Calculated properties

Calculations on tetragonal ordered CaCoSn₀.₅Si₀.₅ (space group P4mm, no. 99) (1 + 1 superlattice) with HSE06 yield a density of states within about 0.4 eV of the Fermi level of 0.333 states/eV per atom. Calculations on monoclinic Y₂PdPb (space group P2₁/m, no. 11) with r2SCAN yield a density of states within about 0.4 eV of the Fermi level of 0.410 states/eV per atom. Calculations on Ba2Pt2InSnGe4 (space group P4mm) (1 + 1 superlattice) with HSE06 yield a density of states within about 0.4 eV of the Fermi level of 0.288 states/eV per atom. With PBEsol, we obtain for HfNiAuSi2 (space group I-4m2) a density of states within about 0.4 eV of the Fermi level of 0.355 states/eV per atom, an elastic constant C11 of 174.2 GPa, an elastic constant C12 of 181.4 GPa, an elastic constant C13 of 151.5 GPa, an elastic constant C33 of 275.4 GPa and an elastic constant C44 of 59.95 GPa. With HSE06, we obtain for tetragonal Y₂CuInC (space group P4/mmm, no. 123) a density of states within about 0.4 eV of the Fermi level of 0.504 states/eV per atom. Calculations on Ta2Zn3Pt3 (space group Pmc21) (2 + 2 superlattice) with PBEsol yield a density of states within about 0.4 eV of the Fermi level of 0.523 states/eV per atom. With revTPSS, we obtain for tetragonal Zr₂Rh (space group I4/mmm, no. 139) a density of states within about 0.4 eV of the Fermi level of 0.832 states/eV per atom. With v2-sregTM, we obtain for tetragonal MnCoRu₄Sb₂ (space group P4/mmm, no. 123) (2 + 2 superlattice) (remark: not the ground state) a density of states within about 0.4 eV of the Fermi level of 0.597 states/eV per atom, a spin polarisation near the Fermi level of 51.24 % and a largest spin moment on one atom of 3.414 μB.